We ran PBEsol on tetragonal Au₃Pd₄Ta (I4/mmm) and found that its ΔH_f is -0.28 eV/atom.

When UPt2P2 (P4/nmm) is calculated with PBEsol, the ΔH_f is -0.62 eV/atom.

We ran PET-OMat-S (machine-learned potential) on tetragonal CuNi₂Pd₄Co (P4mm) and found that its ΔH_f is 0.00 eV/atom.

When Fe2PtNi9 (P4/mmm) is calculated with LDA, the ΔH_f is -0.06 eV/atom.

When orthorhombic Pb₂InYO₇ (Imma) is calculated with PBEsol, the ΔH_f is -1.63 eV/atom.

When GeSn8C3 (P3m1) is calculated with MS2 (remark: doubtful: it includes the strain energy of another functional's geometry), the ΔH_f is 0.58 eV/atom.

When trigonal ZrHf₂Cu₆As₆ (P3̄1m) is calculated with PBEsol, the ΔH_f is -0.45 eV/atom.

When tetragonal SnZnIn₂Se₄ (I4̄2m) is calculated with AM05, the ΔH_f is -0.39 eV/atom.

We ran SevenNet-l3i5 (machine-learned potential) on hexagonal Pd₂NCl (P6̄m2) (remark: doubtful: it includes the strain energy of another functional's geometry) and found that its ΔH_f is 0.77 eV/atom.

We ran OFR2 on monoclinic Sb₂AsTe₂ (C2/m) (remark: doubtful: it includes the strain energy of another functional's geometry) and found that its ΔH_f is -0.04 eV/atom.

We ran WC on Tl3SeO4F (I4/mcm) (remark: doubtful: it includes the strain energy of another functional's geometry) and found that its ΔH_f is -0.81 eV/atom.

When hexagonal AuSi (P6₃/mmc) is calculated with HSE06, the ΔH_f is 0.24 eV/atom.

We ran r²SCAN on Ba2ScC4 (I4/mmm) and found that its ΔH_f is 1.29 eV/atom.

When tetragonal Ga₂Hf₆C (P4/mmm) is calculated with BEEF-vdW, the ΔH_f is -0.36 eV/atom.

When triclinic YBrClI (P1̄) is calculated with PBEsol, the ΔH_f is -2.01 eV/atom.

We ran LDA on cubic GaHgIr₂ (Fm3̄m) and found that its ΔH_f is 0.16 eV/atom.

We ran r²SCAN-L on MgRhNiIn (F-43m) and found that its ΔH_f is -0.36 eV/atom.

We ran PBEsol on tetragonal Pb₃NiSr (I4mm) and found that its ΔH_f is -0.26 eV/atom.

We ran r²SCAN on orthorhombic PtRu₅CoW₅ (Imm2) and found that its ΔH_f is 0.05 eV/atom.

When rhombohedral dinickel trisulfide (R3̄) is calculated with LDA (remark: doubtful: it includes the strain energy of another functional's geometry), the ΔH_f is -0.47 eV/atom.

We ran rev-vdW-DF2 on pyrite-type ruthenium(IV) sulfide and found that its ΔH_f is -0.74 eV/atom. Measurements on RuS2 (Pa-3) find a formation enthalpy of -49.2 kcal/mol (298 K).

We ran mBEEF on rhombohedral AlCu₃Ni₃Pt (R3m) (remark: doubtful: it includes the strain energy of another functional's geometry) and found that its ΔH_f is -0.19 eV/atom.

When tetragonal Hg₄SSe₂Te (I4̄2m) is calculated with PBEsol, the ΔH_f is -0.21 eV/atom.

We ran r²SCAN on orthorhombic RhSbTe (Pmn2₁) and found that its ΔH_f is -0.56 eV/atom.